First-principles data

We ran PBE+D3(BJ) on S1 Se2 in C2 (remark: doubtful: the cell and its end members may not have kept one structure) and found that its enthalpy of mixing ΔH$_{mix}$ with respect to pure P3121 selenium and P3121 sulfur is 27.26 meV/atom. When SeS3 in P3121 is calculated with r2SCAN+D3(BJ) (remark: doubtful: it includes the strain energy of another functional's geometry), the enthalpy of mixing ΔH$_{mix}$ with respect to pure P3121 selenium and P3121 sulfur is 27.83 meV/atom.